{"formula": "substitutional B on Si site 12 (4 Ti and 4 Si neighbors) in the film of the amorphous Ti0.33Si0.67/Si contact (sample 1)", "xc": "r2SCAN", "ΔV (doped − undoped) [Å³]": -6.73, "E_res after dopant removal [eV]": 0.0012, "residual volume change after dopant removal (absolute value) [Å³]": 0.16}
{"formula": "As for Si in plane 1 (site 1, with 4 Si as neighbours) at a contact of amorphous Pt0.50Si0.50 on Si, sample 1", "xc": "r2SCAN", "ΔV (doped − undoped) [Å³]": 2.13, "E_res after dopant removal [eV]": 0.00032, "residual volume change after dopant removal (absolute value) [Å³]": 0.024}
{"formula": "Se replacing Si in atomic layer 4 of the interface between amorphous Ti0.50(Si,Ge)0.50 and Si0.5Ge0.5 (site 3, coordinated to 2 Ge and 2 Si, wide sample 3)", "xc": "r2SCAN", "ΔV (doped − undoped) [Å³]": 6.45, "E_res after dopant removal [eV]": 0.0015, "residual volume change after dopant removal (absolute value) [Å³]": 0.22}
{"formula": "C_Si defect coordinated to 3 Hf and 3 Si at site 2 in plane 1 of Si/a-Hf0.50Si0.50 junction sample 3", "xc": "r2SCAN", "ΔV (doped − undoped) [Å³]": -9.00, "E_res after dopant removal [eV]": 0.0012, "residual volume change after dopant removal (absolute value) [Å³]": 0.45}
{"formula": "sample 11 of the a-Ti0.50(Si,Ge)0.50/Si0.5Ge0.5 contact stack with As-for-Ge substitution in the amorphous layer (site 3, local environment: 1 Ti, 3 Ge)", "xc": "r2SCAN", "ΔV (doped − undoped) [Å³]": 4.18, "E_res after dopant removal [eV]": 0.12, "residual volume change after dopant removal (absolute value) [Å³]": 2.6}
{"formula": "C_Si at the a-Ti0.62(Si,Ge)0.38/Si0.5Ge0.5 contact (sample 1, plane 4, site 1, neighbours: 2 Ge, 2 Si)", "xc": "r2SCAN", "ΔV (doped − undoped) [Å³]": -15.6, "E_res after dopant removal [eV]": 0.00063, "residual volume change after dopant removal (absolute value) [Å³]": 0.017}
{"formula": "Sn-on-Si defect in atomic layer 4 (site 1, next to 4 Si atoms) of the Si/amorphous Mo0.33Si0.67 junction, sample 3", "xc": "r2SCAN", "ΔV (doped − undoped) [Å³]": 6.63, "E_res after dopant removal [eV]": 0.00098, "residual volume change after dopant removal (absolute value) [Å³]": 0.44}
{"formula": "B_Si defect coordinated to 3 Co and 2 Si at site 3 in plane 1 of Si/a-Co0.50Si0.50 junction sample 4", "xc": "r2SCAN", "ΔV (doped − undoped) [Å³]": -8.47, "E_res after dopant removal [eV]": -0.022, "residual volume change after dopant removal (absolute value) [Å³]": 0.56}
{"formula": "Ga for Si in the film (site 4, with 6 Ti, 2 Ge and 2 Si as neighbours) at a contact of amorphous Ti0.62(Si,Ge)0.38 on Si0.5Ge0.5, sample 4", "xc": "r2SCAN", "ΔV (doped − undoped) [Å³]": 1.66, "E_res after dopant removal [eV]": 2e-05, "residual volume change after dopant removal (absolute value) [Å³]": 0.032}
{"formula": "C_Si in the film at the a-Ti0.33Si0.67/Si interface (sample 4, site 1, neighbors: 4 Si)", "xc": "r2SCAN", "ΔV (doped − undoped) [Å³]": -19.0, "E_res after dopant removal [eV]": 0.0015, "residual volume change after dopant removal (absolute value) [Å³]": 0.083}
{"formula": "As for Ge in plane 3 (site 1, with 4 Ge as neighbours) at a contact of amorphous Ti0.50Ge0.50 on Ge, sample 2", "xc": "r2SCAN", "ΔV (doped − undoped) [Å³]": 5.12, "E_res after dopant removal [eV]": 0.00074, "residual volume change after dopant removal (absolute value) [Å³]": 0.13}
{"formula": "substitutional As on Si site 1 (1 Ti and 3 Si neighbors) in the film of the amorphous Ti0.50Si0.50/Si contact (sample 4)", "xc": "r2SCAN", "ΔV (doped − undoped) [Å³]": 2.05, "E_res after dopant removal [eV]": -3e-05, "residual volume change after dopant removal (absolute value) [Å³]": 0.060}
{"formula": "P for Ge in the film (site 6, with 7 Ti and 2 Si as neighbours) at a contact of amorphous Ti0.62(Si,Ge)0.38 on Si0.5Ge0.5, sample 4", "xc": "r2SCAN", "ΔV (doped − undoped) [Å³]": -2.05, "E_res after dopant removal [eV]": 0.0011, "residual volume change after dopant removal (absolute value) [Å³]": 0.030}
{"formula": "S for Si in plane 2 (site 2, with 2 Ti and 3 Si as neighbours) at a contact of amorphous Ti0.50Si0.50 on Si, sample 14", "xc": "r2SCAN", "ΔV (doped − undoped) [Å³]": 18.5, "E_res after dopant removal [eV]": 0.20, "residual volume change after dopant removal (absolute value) [Å³]": 15}
{"formula": "B_Si defect coordinated to 3 Hf and 3 Si at site 2 in plane 1 of Si/a-Hf0.50Si0.50 junction sample 3", "xc": "r2SCAN", "ΔV (doped − undoped) [Å³]": -12.0, "E_res after dopant removal [eV]": 0.00061, "residual volume change after dopant removal (absolute value) [Å³]": 0.12}
{"formula": "Ga-on-Si defect in atomic layer 2 (site 2, next to 4 Si atoms) of the Si/amorphous Ni0.50Si0.50 junction, sample 3", "xc": "r2SCAN", "ΔV (doped − undoped) [Å³]": 0.248, "E_res after dopant removal [eV]": 0.00035, "residual volume change after dopant removal (absolute value) [Å³]": 0.023}
{"formula": "arsenic interstitial at site 2 (4 Zr and 3 Si neighbours) in an amorphous Zr0.50Si0.50 contact layer on silicon (sample 2)", "xc": "r2SCAN", "ΔV (doped − undoped) [Å³]": 7.94, "E_res after dopant removal [eV]": 0.00069, "residual volume change after dopant removal (absolute value) [Å³]": 0.098}
{"formula": "Ga for Si in the film (site 5, with 6 Ti and 3 Si as neighbours) at a contact of amorphous Ti0.50Si0.50 on Si, sample 2", "xc": "r2SCAN", "ΔV (doped − undoped) [Å³]": 0.517, "E_res after dopant removal [eV]": 0.00044, "residual volume change after dopant removal (absolute value) [Å³]": 0.12}
{"formula": "substitutional Al on Si site 5 (6 Ti and 2 Si neighbors) in the film of the amorphous Ti0.62Si0.38/Si contact (sample 1)", "xc": "r2SCAN", "ΔV (doped − undoped) [Å³]": 7.44, "E_res after dopant removal [eV]": 0.00022, "residual volume change after dopant removal (absolute value) [Å³]": 0.079}
{"formula": "In for Si in plane 4 (site 1, with 4 Si as neighbours) at a contact of amorphous Ti0.50Si0.50 on Si, sample 11", "xc": "r2SCAN", "ΔV (doped − undoped) [Å³]": 7.23, "E_res after dopant removal [eV]": 0.00054, "residual volume change after dopant removal (absolute value) [Å³]": 0.19}
{"formula": "Al for Ge in plane 1 (site 4, with 3 Ti, 2 Ge and 1 Si as neighbours) at a contact of amorphous Ti0.50(Si,Ge)0.50 on Si0.5Ge0.5, sample 9", "xc": "r2SCAN", "ΔV (doped − undoped) [Å³]": -1.19, "E_res after dopant removal [eV]": 0.0022, "residual volume change after dopant removal (absolute value) [Å³]": 0.19}
{"formula": "substitutional Sb on Si site 8 (7 Ti and 1 Si neighbors) in the film of the amorphous Ti0.50Si0.50/Si contact (sample 1)", "xc": "r2SCAN", "ΔV (doped − undoped) [Å³]": 9.92, "E_res after dopant removal [eV]": 0.00050, "residual volume change after dopant removal (absolute value) [Å³]": 0.054}
{"formula": "In_Ge at the a-Ti0.50(Si,Ge)0.50/Si0.5Ge0.5 contact (plane 3, site 3, 2 Ge + 2 Si neighbours, sample 10)", "xc": "r2SCAN", "ΔV (doped − undoped) [Å³]": 0.401, "E_res after dopant removal [eV]": -3e-05, "residual volume change after dopant removal (absolute value) [Å³]": 0.24}
{"formula": "B_Si at the a-Ti0.50(Si,Ge)0.50/Si0.5Ge0.5 contact (sample 13, plane 2, site 1, neighbours: 1 Ge, 3 Si)", "xc": "r2SCAN", "ΔV (doped − undoped) [Å³]": -11.4, "E_res after dopant removal [eV]": 0.00046, "residual volume change after dopant removal (absolute value) [Å³]": 0.13}